First-principles data

According to transition-state theory on rev-vdW-DF2//r2SCAN+rVV10 (no better than guessing on published processes), the initial uptake of tricarbonyl(trimethylenemethane)ruthenium after the inhibitor aniline (100 Pa; a layer with a one-molecule gap in each cell wherever it stays) on bare Co(0001) versus amorphous SiO2 with 4.1 OH per nm² (precursor at 10 Pa) (remark: this method missed its lab check on sticking probabilities; first steps on ideal surfaces, not a film's selectivity; one patch of a glass that a learned potential made; the limits are for a further step that takes 1 s or no time; the reference surface relaxed to a lower form; the slab has a lower form; this approach missed its lab check on selectivity; uptake on Co(0001) is rough) has a lower limit of log_10[R_uptake(Co(0001))/R_uptake(SiO2)] at 250 °C of 7.9, a lower limit of log_10[R_uptake(Co(0001))/R_uptake(SiO2)] at 350 °C of 7.5, an upper bound of log_10(r_Co(0001)/r_SiO2), r = uptake rate, at 250 °C of 10.3 and an upper bound of log_10(r_Co(0001)/r_SiO2), r = uptake rate, at 350 °C of 11.6.